Simulation summary

## Ca2GeB2O7 (201) (P-421m, No. 113), outermost layer O, subsurface O, O and B, from the bulk band edges
r²SCAN results
CBM depth below vacuum: 1.5 eV

## lutetium thiophosphate (LuPS4) (P21/c, No. 14), (110)-oriented surface, outermost layer S, subsurface 2 S
r²SCAN+rVV10 results
half the trace of the surface stress tensor (tensile positive): -0.2 N/m

## bismuth tantalate (BiTaO4) (Pnna, No. 52), (010)-oriented surface, outermost layer half a plane of Bi, subsurface O
r²SCAN results
shift of the outer Bi atoms toward the vacuum, relative to the slab midplane: -0.68 angstrom

## Ba3In(BO3)3 (11-20) (R-3, No. 148), outermost layer half a plane of Ba2O2, subsurface Ba
r²SCAN results
shift of the outer O atoms toward the vacuum, relative to the slab midplane: -0.04 angstrom
shift of the outer Ba atoms toward the vacuum, relative to the slab midplane: -0.15 angstrom

## W2CoB2 (Immm), (011) surface, ending in Co over WB and, on the other side, ending in WB over WB
r²SCAN results
mean E_surf: 3.95 J/m²
isotropic part of the mean tensile surface stress: 4.2 N/m

## V1.75Ga0.25O3 (C2/c), random alloy
r²SCAN+U results
enthalpy of mixing: 9.6 meV per atom
symmetric Margules parameter W: 0.220 eV per shared site
mass density: 5.08 g cm⁻³
excess volume over the linear Vegard interpolation between end members: 0.3 %

## C5H8NO8PSr2 (P-1, No. 2)
r²SCAN+rVV10 results
formation energy from the elements: -1.3 eV per atom

## zinc silicate phase III (100), outermost layer Zn2O2, subsurface O, from the bulk band edges
HSE results
valence band maximum below the vacuum level: 7.9 eV

## HfxMo1−xS2 (x = 0.952) (P-3m1, No. 164), random mixed crystal
r²SCAN+rVV10 results
average magnitude of the local Mo spin moment (atomic spheres): 1.28 μB

## Rb2Ag4S3 (C2/m, No. 12), substitutional Cd on the Ag site (CdAg), Wyckoff site 4i, x = 0.49, y = 0, z = 0.63
r²SCAN with HSE06 band edges results
ε(+1/0) − Ev: 0.92 eV
Ec − ε(+1/0): 0.02 eV

## yttrium molybdate (Y2Mo3O12) (Pba2, No. 32), substitutional Co on the Mo site (CoMo), Wyckoff position 4c at (0.2, 0.51, 0.09), growth conditions giving the defect its lowest formation energy
r²SCAN with HSE06 band edges results
remark: further charges may be stable
formation energy at the VBM for charge state +1: 3.36 eV
formation energy at the VBM for charge state 0: 4.69 eV
formation energy at the VBM for charge state -1: 6.79 eV
formation energy at the VBM for charge state -2: 9.86 eV
formation energy at the VBM for charge state -3: 14.43 eV

## SrPtAuAl5 (011) (Imm2, No. 44), outermost layer half a plane of Sr, subsurface Al and Au
r²SCAN results
work function φ: 3.0 eV